Calculated properties

Task: estimate the r2SCAN+rVV10 result for a proton bound to O at the 180° domain wall on (11-20) in R3c LiNbO3 (the Y wall, charge +1, defect at (0.875, 0.25, 0.625) of the non-polar parent's rhombohedral cell, one defect per 82 Å² of wall) (remark: not checked against measurements).
Answer: barrier to domain-wall motion in the defect-free reference, same wall area 0.212 eV

Q: What does HSE06-D3(BJ)//r2SCAN+rVV10 give for the etch step CH3F(g) → CH3 (on 1 O) + F (on 1 Ti) (CH3F breaking its C-F bond) on bare anatase TiO2(001) (1.28 nm² cell) (remark: not checked against measurements)?
A: The pre-reaction adsorption energy, negative for a bound state is -0.75 eV and the energy change from the separated reactants to the product is -2.64 eV.

Q: What does DFT-LDA give for a rutile TiO2 supercell (8 formula units) with 1 Si substituting for Ti ((110) film at 0% biaxial strain, space group C2/m, the ideal rutile cell's axes a ≤ b, single domain at 0 K and fixed strain) (remark: the same calculation in r2SCAN+rVV10 missed its lab check; for one orientation of the dopants; undoped rutile TiO2 comes out much too soft)?
A: The average total (electronic + ionic) dielectric constant is 94.6, the out-of-plane static κ is 77.6, the zero-frequency relative permittivity along a is 80.6, the static permittivity εb is 80.6 and the static permittivity εc is 123.

Q: What does r2SCAN+rVV10 give for H2O on hydroxylated β-Ga2O3(010) (5.8 terminal and 5.8 bridging OH per nm²) (coverage 0.73 per nm², intact)?
A: The distortion energy of the surface on adsorption is 0.40 eV, the deformation energy of the adsorbate is 0.02 eV, the adsorbate-slab interaction energy, excluding deformation energies is -1.40 eV, the nonlocal dispersion contribution to the adsorption energy is -0.16 eV, the zero-point vibrational energy difference upon adsorption is 0.14 eV and the highest-frequency harmonic mode of the adsorbate is 3543 cm⁻¹.

Task: estimate the DD-PBE0 on HSE06 geometries result for F on O's site next to Li on Zn's site in InGaZnO4 in P2/m (Ga and Zn ordered in rows, charge +1, spin 1/2, on the O site with 3 In and 1 Zn at a mean 2.12 Å, about Cs symmetry, nucleus: Li with 4 O at 1.90 to 2.13 Å and 1 F at 2.08 Å, part of the defect, 2.13 Å from the atom with the most spin).
Answer: ⁷Li isotropic hyperfine coupling constant -1.84 MHz, axial component b of the ⁷Li hyperfine tensor (A∥ = A_iso + 2b) 2.18 MHz, nuclear quadrupole coupling constant of lithium-7 0.15 MHz and atomic spin population (Voronoi partitioning) -0.004 electrons

Task: estimate the rev-vdW-DF2 result for a supported Pt_3 cluster on 1L HfS2 (1T polytype) (lowest form found, including any reaction with the surface) (remark: the same calculation in r2SCAN+rVV10 missed its lab check; it reacts with the surface, and a lower structure may well be missing; the program warned about an electronic state).
Answer: E_bind per atom, free-atom reference (positive = stable) 4.84 eV

Task: estimate the r2SCAN+rVV10 result for the reaction GaCl3(g) + H* → GaCl2* + HCl(g) (exchange with a surface group; the two bonds swap partners) at a surface Si atom on hydrogen-covered silicon (110) surface (1.25 nm² cell) (remark: other bonds change too).
Answer: change in activation energy on including ZPE, with the adsorbed state as the initial state -0.10 eV, ZPE correction to the transition state energy, referenced to the separated reactants -0.09 eV and ZPE(separated products) − ZPE(separated reactants) -0.04 eV

Q: What does PBEsol + Landauer transport give for fcc-Ir(111)/H/fcc-Ir(111) with an interfacial H areal density of 12.1 nm⁻² (listed from the bottom up, close-packed rows parallel, the two leads aligned) (remark: the same calculation in r2SCAN missed its lab check on sharp joins of pure metals; an idealized interface)?
A: The Sharvin-corrected specific resistance is 0.279 fΩ m², the mean reflection coefficient for electrons is 34.6 % and the area-normalized Landauer conductance is 1.239 ×10¹⁵ S/m².